DFT results

With r²SCAN+rVV10, we obtain for the (1 1 2) face of VCrP (Pnma) a WF of 4.28 eV. With DFT (r2SCAN), we obtain for TiO2 (I4/mmm) a bulk modulus K of 198 GPa. Experimentally, TiO2 (rutile, P42/mnm) has a bulk modulus of 216 GPa (isothermal). With r²SCAN+rVV10, we obtain for the (0 0 1) face of ZrMoN (P4/nmm) a surface energy γ of 1.79 J/m2. Calculations on PrIF2 (R-3m) with r²SCAN+rVV10 (remark: 4f moments left out) yield a net magnetic moment μ of 0.00 μ_B/atom. Calculations on VNi12AuZn2 (I4/mmm) with DFT (r2SCAN) yield a volume per atom of 11.3 Å^3/atom. Calculations on rocksalt NbC with DFT (r2SCAN) yield a Wulff-averaged surface energy of 1.54 J/m2, a fraction of the Wulff shape covered by the predominant {hkl} family of 100 %, a particle flatness (Wulff model) of 1, an elongation ratio of the Wulff shape of 1 and a formation energy E_f of 5 nm NPs of -0.476 eV per atom. Experimentally, it has a mean surface energy of 2.35 J/m². With hybrid DFT (HSE06), we obtain for RbSb (P21/c) a calculated smallest direct band-gap energy Eg,dir of 1.22 eV and a calculated fundamental gap including spin–orbit effects of 1.13 eV. Experimentally, RbSb (P212121) has a band gap of 0.88 eV. With DFT (r2SCAN), we obtain for LiPt4Cu7 (P2/m) a formation enthalpy of -0.19 eV per atom. Calculations on Sc2OsSi (F-43m) with hybrid DFT (HSE06) yield a calculated band-gap energy of 0.47 eV. With DFT (r2SCAN), we obtain for Hf15TiO9N15 (R3) a volume per atom of 12.6 Å^3/atom. Calculations on BaIr2Ge2 (I4/mmm) with r²SCAN+rVV10 yield a G-modulus of 54 GPa and a Young's modulus E of 134 GPa. With DFT (r2SCAN), we obtain for Ba4MgAu5 (P2_1/m) a net magnetic moment μ of 0.00 μ_B/atom. With DFT (r2SCAN), we obtain for BaLa5Hf12N18 (C2/m) a bulk modulus K of 197 GPa. Calculations on Sc4Si3Te (Cmcm) with r²SCAN+rVV10 yield a G-modulus of 56 GPa and a Young's modulus E of 133 GPa. Calculations on Na2ReO4 (I4/mmm) with DFT (r2SCAN) yield a ρ_calc of 5.61 g/cm3, a formation energy with respect to competing phases of 59 meV/atom, a cohesive energy of 4.88 eV per atom and a density of states at the Fermi energy of 0.10 per eV per atom. Calculations on GeTa2O6 (Cc) with DFT (r2SCAN) yield a volume per atom of 12.8 Å^3/atom. Calculations on the (10-12) surface of InAlTeO6 (P-31c) with band alignment in G0W0 (on r²SCAN's bands) (remark: about 1.0 eV less on a face of like energy) yield an ionization energy (G0W0) of 9.86 eV and a one-shot GW electron affinity at the most stable facet of 5.08 eV. With DFT (r2SCAN), we obtain for Na3Be2ZnP3 (Cmcm) a formation enthalpy of -0.58 eV per atom. Calculations on Sm5TlSi2 (I4/mcm) with r²SCAN+rVV10 yield a G-modulus of 33 GPa and a Young's modulus E of 84 GPa. Calculations on the (1 0 0) face of Ca2ZrO4 (Pbca) with DFT (r2SCAN) yield a surface energy γ of 1.11 J/m2. With DFT (r2SCAN), we obtain for the (10-1) surface of KSc2NbS4 (P2/c) (remark: perhaps lowered by a distortion) a surface energy γ of 0.55 J/m2. Calculations on the point defect Sn_{Sb} in CsSbSe2 (P-1) with derived from HSE06, and from the study of a defect (r²SCAN+rVV10, against HSE06's band edges, with one trapped carrier's self-interaction removed) yield a distance from the dopant's acceptor transition level to the nearer of the VBM and CBM of 1.07 eV. With r²SCAN+U, we obtain for BaSr11Fe8O24 (Cm) a formation energy with respect to competing phases of 2 meV/atom. With r²SCAN+rVV10, we obtain for HfZnGa11As13 (P1) a bulk modulus K of 74 GPa.